Simulation summary

## Si, complex of a chlorine interstitial and tin at a substitutional site
r2SCAN results
remark: Sn_Si–Cl_i(+1) is lower with its parts further apart
pair binding energy for Sn_Si× + Clᵢ• -> (Sn_Si–Clᵢ)• (energy cost of separating the pair): -0.11 eV

## NaPr2IrO6 (P21/c)
r2SCAN results
remark: 4f levels left out
energy above the convex hull: 0.0 meV per atom
ρ: 7.49 g/cm^3
total magnetic moment without the 4f contribution: 0.00 μB per formula unit
formation energy with SOC: -2.443 eV/atom

## rhombohedral GaAlP₂ (No. 160)
r2SCAN results
minimum Al–P interatomic distance: 2.37 angstrom
minimum Ga–P interatomic distance: 2.37 angstrom

## CuMgVO4 (Cmcm), Mo on V's site
HSE06 results
remark: further charges may be stable
(+1/0) charge transition level above the VBM: 1.73 eV
donor ionization energy (+1/0): 0.91 eV

## B2 TiCo (No. 221), neutral titanium vacancy defect, Ti-rich
r2SCAN results
remark: ends as Co on Ti's site beside a vacancy of Co
ΔEf without atomic relaxation: 3.49 eV
net moment change: -0.9 μB

## AlN, complex of a zinc atom occupying an aluminum lattice site and a lithium atom occupying an aluminum lattice site
HSE06 results
remark: shallow levels aren't counted
highest charge state in which the defect is stable: 1 e
lowest charge at which the defect is stable: -3 e

## cubic Cs₂TeI₆ (No. 225), interstitial iodine
DD-RSH-CAM results
(+1/0) charge transition level above the VBM: 1.78 eV
donor ionization energy (+1/0): 0.48 eV
acceptor ionization energy (0/-1): 1.84 eV
(0/-1) charge transition level below the CBM: 0.42 eV

## wurtzite GaN (P63mc), Mn on Ga's site next to Si on Ga's site
HSE06 results
pair binding energy for Mn_Ga• + Si_Ga• -> (Mn_Ga–Si_Ga)•• (energy cost of separating the pair): -0.26 eV
pair binding energy for Mn_Ga× + Si_Ga• -> (Mn_Ga–Si_Ga)• (energy cost of separating the pair): 0.18 eV
pair binding energy for Mn_Ga′ + Si_Ga• -> (Mn_Ga–Si_Ga)× (energy cost of separating the pair): 0.59 eV

## CuGe2As3 (Imm2), (101) surface, ending in CuGe2 over 2 As
r2SCAN results
E_vac − EF: 4.93 eV

## gamma-SeO2 (Pmc21), (010) surface, ending in O over SeO (out of SeO3), 2 O (out of SeO3), Se, O, Se, 2 O and SeO, from the bulk band edges
r²SCAN+rVV10 results
E_vac − E_CBM: 4.62 eV

## farringtonite-type MgCo₂(PO₄)₂(0 0 1) slab, top layer half a plane of Mg, then O, from the bulk band edges
r²SCAN+U results
E_vac − E_CBM: 3.09 eV

## 4H-SiC, complex of a fluorine interstitial and a titanium atom occupying a silicon lattice site
HSE06 results
remark: shallow levels aren't counted
highest charge state in which the defect is stable: 1 e
lowest charge at which the defect is stable: -1 e